| formula | case | functional | remark | result |
|---|---|---|---|---|
| bare W(110) slab | (diethylamino)trimethylsilane adsorbed, simulation cell cross-section 1.13 nm² | r2SCAN+rVV10 | - | change in the cell's dipole moment on adsorption (positive if its positive end points outward) 0.96 e Å; work function change upon adsorption -1.54 eV; ZPVE contribution to the adsorption energy -0.04 eV; adsorption entropy from harmonic vibrational frequencies at 250 °C and 1 bar -210 J/(mol K) |
| p(2×2) asymmetric-dimer structure of clean Si(100) | SnCl4 adsorbed, simulation cell cross-section 1.18 nm² | r2SCAN+rVV10 | a lower, reacted state exists | change in the cell's dipole moment on adsorption (positive if its positive end points outward) 0.11 e Å; ZPVE contribution to the adsorption energy 0.00 eV; adsorption entropy from harmonic vibrational frequencies at 250 °C and 1 bar -147 J/(mol K) |
| OH- and NH-terminated β-Si₃N₄(0001) (6.0 OH/nm², 6.0 NH/nm²) | Mo(CO)6 adsorbed, simulation cell cross-section 1.50 nm² | r2SCAN+rVV10 | the slab has a lower form | change in the cell's dipole moment on adsorption (positive if its positive end points outward) 0.14 e Å; ZPVE contribution to the adsorption energy 0.02 eV; adsorption entropy from harmonic vibrational frequencies at 250 °C and 1 bar -176 J/(mol K) |
| bare Ru(0001) slab | trichloro(propyl)silane adsorbed, simulation cell cross-section 1.01 nm² | r2SCAN+rVV10 | - | change in the cell's dipole moment on adsorption (positive if its positive end points outward) 0.58 e Å; work function change upon adsorption -1.06 eV; ZPVE contribution to the adsorption energy -0.03 eV; adsorption entropy from harmonic vibrational frequencies at 250 °C and 1 bar -185 J/(mol K) |
| methylated amorphous SiO2 (a model of SiOCH), with 2.8 Si-CH3 and 1.4 OH per nm² | tetrakis(ethylmethylamido)hafnium adsorbed, 1.45 nm² cell | r2SCAN+rVV10 | one patch of a glass that a learned potential made; the slab may have a lower form | change in the cell's dipole moment on adsorption (positive if its positive end points outward) 0.39 e Å; ZPVE contribution to the adsorption energy 0.05 eV; adsorption entropy from harmonic vibrational frequencies at 250 °C and 1 bar -240 J/(mol K) |
| amorphous HfO₂ with 6.7 OH nm⁻² after the reaction O-H* + MoO₂Cl₂ → O-MoO₂Cl* + HCl | H2 adsorbed, simulation cell cross-section 1.19 nm² | r2SCAN+rVV10 | one patch of a glass that a learned potential made | change in the cell's dipole moment on adsorption (positive if its positive end points outward) 0.01 e Å; ZPVE contribution to the adsorption energy 0.05 eV; adsorption entropy from harmonic vibrational frequencies at 250 °C and 1 bar -72 J/(mol K) |
| TiN(111), with a full layer of NH in the places of the next N | bis(ethylcyclopentadienyl)ruthenium adsorbed, 0.93 nm² cell | r2SCAN+rVV10 | - | change in the cell's dipole moment on adsorption (positive if its positive end points outward) -0.03 e Å; work function change upon adsorption 0.06 eV; ZPVE contribution to the adsorption energy 0.01 eV; adsorption entropy from harmonic vibrational frequencies at 250 °C and 1 bar -183 J/(mol K) |
| amorphous Al2O3 with 7.2 OH per nm² | (2,4-dimethylpentadienyl)(ethylcyclopentadienyl)ruthenium adsorbed, 1.11 nm² cell | r2SCAN+rVV10 | one patch of a glass that a learned potential made; the slab has a lower form | change in the cell's dipole moment on adsorption (positive if its positive end points outward) 0.30 e Å; ZPVE contribution to the adsorption energy 0.04 eV; adsorption entropy from harmonic vibrational frequencies at 250 °C and 1 bar -198 J/(mol K) |
| bare Cu(111) slab | H2O adsorbed on a full inhibitor layer of iodoethane (bound by EtI → C2H5* + I*; 2.7 per nm²), simulation cell cross-section 1.48 nm² | r2SCAN+rVV10 | - | change in the cell's dipole moment on adsorption (positive if its positive end points outward) 0.09 e Å; work function change upon adsorption -0.11 eV; ZPVE contribution to the adsorption energy 0.09 eV; adsorption entropy from harmonic vibrational frequencies at 250 °C and 1 bar -140 J/(mol K) |
| amorphous InGaZnO₄ with 6.9 OH/nm² | butanethiol adsorbed, simulation cell cross-section 1.16 nm² | r2SCAN+rVV10 | one patch of a glass that a learned potential made; the slab has a lower form | change in the cell's dipole moment on adsorption (positive if its positive end points outward) 0.19 e Å; ZPVE contribution to the adsorption energy 0.05 eV; adsorption entropy from harmonic vibrational frequencies at 250 °C and 1 bar -189 J/(mol K) |
| amorphous Si₂N₂O substrate exposing 1.7 NH₂, 3.4 OH and 3.4 NH sites per square nanometer | SiH3Cl adsorbed, simulation cell cross-section 1.18 nm² | r2SCAN+rVV10 | one patch of a glass that a learned potential made; the slab has a lower form | change in the cell's dipole moment on adsorption (positive if its positive end points outward) -0.21 e Å; ZPVE contribution to the adsorption energy 0.04 eV; adsorption entropy from harmonic vibrational frequencies at 250 °C and 1 bar -144 J/(mol K) |